Computed values

When the reaction Si(SiH3)4(g) → Si(SiH3)3* + SiH3* (dissociative adsorption; Si(SiH3)3 goes to the Ge adatom and SiH3 to the Ge rest atom) at an adatom and the nearest rest atom (bare Ge and bare Ge) on clean Ge(111)-2x2, adatom model (1.66 nm² cell) is calculated with r2SCAN+rVV10, the length of the new Si-Ge bond in the product (shorter of two) is 2.38 Å and the length of the new Si-Ge bond in the product (longer of two) is 2.40 Å.